First-principles data

Ga<sub>4</sub>Se<sub>3</sub>S [Cm]
functional: SevenNet-l3i5+D3(BJ) (machine-learned potential)
volume per atom: 23.8 Å³/atom

Ga<sub>2</sub>YSb [P4/mmm], Sn substitutional on Sb (Sn<sub>Sb</sub>), 1/8 substitution
functional: HSE06
DOS near E<sub>F</sub> (about ±0.4 eV): 0.322 states/eV per atom